Within r²SCAN+U, NiSeO2 (space group #6) (remark: has imaginary modes; without LO-TO splitting) is found to have a highest Γ-point phonon frequency of 813 cm^-1.

Within r²SCAN+U and HSE06, hexagonal elpasolite Cs2NaCrF6 is found to have a max. polar LO freq. of 572 cm^-1.

Within r²SCAN+rVV10, BaAg2SiSe2S2 (space group #5) is found to have a frequency of the highest phonon mode of 541 cm^-1, a highest zone-centre LO frequency of 541 cm^-1, a ⟨ωph⟩ of 169 cm^-1, a Debye temperature from the first moment of the phonon density of states of 325 K, a width of the widest forbidden frequency range between phonon bands of 92 cm^-1 and a zero-point energy (ZPE) of 31.5 meV per atom.

RbSr(CO3)F (space group P-6m2) was studied in DFT (r2SCAN), where its frequency ω of the strongest infrared-active mode equals 1445 cm^-1, its intensity of the strongest IR band equals 2462 km/mol, its total integrated IR intensity equals 3352 km/mol and its max. polar LO freq. equals 1521 cm^-1.